DFT results

With r2SCAN+rVV10//rev-vdW-DF2, we obtain for AlCl adlayer on the Al-terminated Ni2Al3 (10-11) facet (1.21 nm² surface supercell) (remark: not checked against measurements; at best metastable in rev-vdW-DF2) a mean energy of adsorption per adsorbed species at 10.8 nm⁻² (more negative = stronger binding, zero = unbound) of -2.26 eV.
With optB88-vdW//rev-vdW-DF2, we obtain for Ir(100) slab with a CO adsorbate layer (1.19 nm² surface supercell) a mean energy of adsorption per adsorbed species at 0.8 nm⁻² (more negative = stronger binding, zero = unbound) of -2.20 eV, a mean energy of adsorption per adsorbed species at 3.4 nm⁻² (more negative = stronger binding, zero = unbound) of -2.26 eV, a mean energy of adsorption per adsorbed species at 6.7 nm⁻² (more negative = stronger binding, zero = unbound) of -2.29 eV, a mean energy of adsorption per adsorbed species at 8.4 nm⁻² (more negative = stronger binding, zero = unbound) of -2.18 eV, a mean energy of adsorption per adsorbed species at 10.1 nm⁻² (more negative = stronger binding, zero = unbound) of -2.11 eV and a mean energy of adsorption per adsorbed species at 11.8 nm⁻² (more negative = stronger binding, zero = unbound) of -1.98 eV.
Calculations on an adlayer of NO on Al-terminated NiAl(100) (1.0 nm² cell) with RPBE//rev-vdW-DF2 (remark: not checked against measurements; the surface itself rearranges; a forced packing, past saturation) yield a mean energy of adsorption per adsorbed species at 14.1 nm⁻² (more negative = stronger binding, zero = unbound) of -1.35 eV.
Calculations on NH3(ads) on RuAl(110), mixed Al–Ru termination (1.01 nm² surface supercell) with rev-vdW-DF2 (remark: not checked against measurements) yield a mean energy of adsorption per adsorbed species at 7.9 nm⁻² (more negative = stronger binding, zero = unbound) of -0.55 eV.
Calculations on an adlayer of NH3 on Al-terminated D023-ZrAl3(110) (1.47 nm² surface supercell) with r2SCAN+rVV10//rev-vdW-DF2 (remark: not checked against measurements) yield a mean energy of adsorption per adsorbed species at 0.7 nm⁻² (more negative = stronger binding, zero = unbound) of -1.02 eV, a mean energy of adsorption per adsorbed species at 2.7 nm⁻² (more negative = stronger binding, zero = unbound) of -0.86 eV, a mean energy of adsorption per adsorbed species at 4.1 nm⁻² (more negative = stronger binding, zero = unbound) of -0.75 eV, a mean energy of adsorption per adsorbed species at 5.4 nm⁻² (more negative = stronger binding, zero = unbound) of -0.61 eV and a mean energy of adsorption per adsorbed species at 6.1 nm⁻² (more negative = stronger binding, zero = unbound) of -0.56 eV.